{"formula": "MoPdGe", "sg": "P4/nmm", "xc": "TPSS", "N(E) within ~0.2 eV of EF [states/eV per atom]": 0.632}